Simulation summary

| Crystal | Space group | Functional | E_form [eV/atom] |
|---|---|---|---|
| BaAlPbH | P3m1 | r2SCAN+rVV10 | -0.6 |
| KNaCl2 | Pmmn | r2SCAN+rVV10 | -2.2 |
| HfTiTc | I4mm | DFT (PBEsol) | -0.3 |
| KIr2P2 | I4/mmm | DFT (r2SCAN) | -0.7 |
| NbNi5Ga4 | R-3m | DFT (r2SCAN) | -0.4 |
| TaVAl6 | P4/mmm | DFT (r2SCAN) | -0.3 |
| Nb4CuSn2B | I4/mcm | DFT (r2SCAN) | -0.3 |
| beryllium titanate (BeTiO3) | R-3c | DFT (r2SCAN) | -3.0 |
| TiVNiBe3 | R3m | DFT (PBE) | -0.3 |
| Ba2SnP2F2 | P-4m2 | BEEF-vdW | -2.0 |
| Cu2BeF6 | Pnma | DFT (PBEsol) | -2.0 |
| scandium(III) selenide (Sc2Se3) | Fddd | DFT (r2SCAN) | -2.0 |